Crystal & Case & Method & Remark & Result \\
\hline
a free-standing (111) film of 3 cation layers cut from polar orthorhombic (Pca21) Hf0.5Zr0.5O2 & polar axis c, Hf and Zr in alternate planes, in-plane lattice relaxed, with areas as cut, bare & r2SCAN+rVV10 & not checked against measurements & layer-resolved ECoN, cation layer 1 from the positive (P+) polar surface 5.7; layer-resolved ECoN, cation layer 2 from the positive (P+) polar surface 6.7; layer-resolved ECoN, cation layer 3 from the positive (P+) polar surface 5.7 \\
a free-standing (001) film of 6 cation layers cut from monoclinic (P21/c) HfO2 & with 2 × (O replaced by 2 F) on each face per 26 Å² cell & r2SCAN+rVV10 & not checked against measurements & CN_eff (cation layer 1 from the surface, two-face average) 6.5; CN_eff (cation layer 2 from the surface, two-face average) 6.8; CN_eff (cation layer 3 from the surface, two-face average) 6.8 \\
a free-standing (001) film of 6 cation layers cut from tetragonal (P42/nmc) ZrO2 & indexed on a 3.6 × 3.6 × 5.2 Å cell, with 4 H2O taken up on each face per 26 Å² cell & r2SCAN+rVV10 & not checked against measurements; it may have no barrier to the lower form; only metastable & CN_eff (cation layer 1 from the surface, two-face average) 6.6; CN_eff (cation layer 2 from the surface, two-face average) 6.7; CN_eff (cation layer 3 from the surface, two-face average) 6.7 \\